Simulation summary

A surface Cu atom (bonded to 2 O; 1.1 Å below the adsorbate-free surface's top heavy atom; one of 2 alike) beside reacted AlMe3 (split into CH3Al (on O), CH3 (on O) and CH3CuO (with CuO from the slab, with no bond to the surface)) on clean Cu2O(111) (θ = 0.81 nm⁻²) was studied in r2SCAN+rVV10 (remark: another termination may be more stable; the surface is metastable, as it has a lower form; includes a rearrangement of the slab; other products may be lower), where its shortest bond length Cu-O equals 1.87 Å and its longest bond length Cu-O equals 1.91 Å.